Calculated properties

formula & case & functional & remark & stable charge with the Fermi level at the VBM of amorphous Al2O3 [e] & stable charge with the Fermi level at the CBM of amorphous Al2O3 [e] \\
\hline
interstitial H near the interface of amorphous Al2O3 on amorphous SiO2 & 1.5 Å into the amorphous Al2O3 from interface 1, bonded to 1 O at charge +1, bonded to 2 Al at charge -1 & HISS & one site in one model; shallow levels aren't counted; its depth differs with its charge & 1 & -1 \\